Computed values

DFT (LDA) gives Rh3Ni3Ru2Al8 (space group P4/mmm, no. 123) (ordered P4/mmm structure with 83% unlike-atom pairs) (remark: doubtful: it includes the strain energy of another functional's geometry) a configurational energy relative to the ordered P4/mmm structure containing 50% unlike pairs of 17.04 meV atom⁻¹.